Ge2ZrF8 (space group C2/m, No. 12) by SevenNet-0 (machine-learned potential) (remark: doubtful: it includes the strain energy of another functional's geometry) -> energy of formation -2.8 eV/atom
GaFe3N4 (space group P-43m, No. 215) by PBEsol+SOC (remark: doubtful: it includes the strain energy of another functional's geometry) -> energy of mixing from GaN and FeN in the F-43m structure 210.3 meV/atom
CrPd9Ag2 (space group P4/mmm) by LDA (remark: not the ground state) -> density of states within about 0.4 eV of the Fermi level 1.149 states/eV per atom, spin polarisation near the Fermi level 20.78 %, largest spin moment on one atom 2.447 μB
Co4Pt3Ni (space group Immm, No. 71) by r²SCAN (remark: without LO-TO splitting) -> top optical phonon 251 cm-1